Calculated properties

When the (100) face of YRhAu₂ (space group I4̄m2) (8.3 Å thin film) is calculated with r²SCAN, the ionization potential (IP) is 3.74 eV.

When Sn substituting for P (site 2 of 2) in Al2NP (space group P3m1) (1 in 8) is calculated with r²SCAN (remark: doubtful: the moment doesn't fit the electron count, so bands are partly filled on this k-mesh), the total magnetic moment per cell is 0.556 Bohr magnetons and the maximum spin magnetic moment on a single atom is 0.024 Bohr magnetons.

When Cu-site Ag in MnCuGa (space group P6₃/mmc) (on 1 of 12 sublattice sites) is calculated with GGA-PBEsol, the average DOS within approximately ±0.4 eV of the Fermi level is 0.579 states/eV per atom, the spin polarisation near the Fermi level is -32.04 %, the total magnetic moment per cell is 34.77 Bohr magnetons and the maximum spin magnetic moment on a single atom is 2.995 Bohr magnetons.

When C substituting for O in cubic antiperovskite Ca3GeO (space group Pm-3m) (25% C) is calculated with N12 (remark: doubtful: the moment doesn't fit the electron count, so bands are partly filled on this k-mesh), the total magnetic moment per cell is 0.889 Bohr magnetons and the maximum spin magnetic moment on a single atom is 0.321 Bohr magnetons.